Simulation summary

W substitution for Al at the coincidence-lattice interface between RuAl(110) and O-terminated α-quartz SiO2(0001), solute at the most open of the Al sites, 1.26 nm² of interface per solute, matching 10:6 surface unit cells, rotated 0°, SiO2 at 1.1% and -1% strain by r2SCAN (remark: not checked against measurements; an idealized interface, with no sites tried inside the SiO2; the partner has distorted; may not be fully relaxed; the host has moments that may be an artifact; the interface was relaxed in a higher electronic state) → E_seg relative to a substitutional site in bulk RuAl (negative if bound) 0.90 eV
Σ5 (210)[001] symmetric tilt coincidence-site-lattice boundary in CsCl-type RuAl with Cu occupying the Ru site, replacing Ru at the most open boundary site, coverage of one solute atom per 1.19 nm² by r2SCAN (remark: not checked against measurements) → E_seg relative to a substitutional site in bulk RuAl (negative if bound) 0.05 eV